When a random alloy of La0.25Gd1.75O3 [P-3m1] is calculated with r2SCAN meta-GGA, the volume per atom is 14 Å3/atom.